First-principles data

When N on O's site next to Zn on Ga's site in InGaZnO4 (space group P2/m) (Ga and Zn ordered in rows, charge +1, spin 1/2, on the O site with 2 Ga and 2 Zn at a mean 1.99 Å, about Cs symmetry, nucleus: In with 6 O at 2.11 to 2.21 Å, 2.97 Å from the atom with the most spin) is calculated with HSE06 (remark: this charge is never the stable one; the isotropic part lacks core polarization), the smallest-magnitude principal component of the indium-115 hyperfine interaction is -36.5 MHz, the ¹¹⁵In A-tensor principal component (middle in magnitude) is -37.5 MHz and the largest-magnitude principal value of the ¹¹⁵In hyperfine tensor is -39.5 MHz.